{"compound": "reduced-density amorphous InGaZnO4 (ρ = 5.24 g cm⁻³)", "system": "O atom (of a hydroxyl; neighbours Zn at 2.03 Å (which has 4 O), Zn at 2.08 Å (4 O), Zn at 2.10 Å (4 O); H at 0.966 Å; 0.97 Å from the defect) at interstitial H (charge +1; as a hydroxyl; nearest metals Zn at 2.7 Å, Zn at 2.7 Å, Zn at 2.7 Å, Zn at 3.5 Å and In at 3.8 Å)", "method": "r²SCAN with a full core hole", "remark": "such values missed their lab check; a learned potential made the glass", "chemical shift of the O K absorption edge onset vs. the same atom with the defect absent [eV]": 2.49, "shift of the intensity-weighted mean energy of the O K-edge absorption vs. the same atom with the defect absent [eV]": 1.07}